Q: What does DFT-r2SCAN give for a (001) surface slab of TiCu (approximately 12 Å thick)?
A: The density of states within about 0.2 eV of the Fermi level is 1.024 states/eV per atom.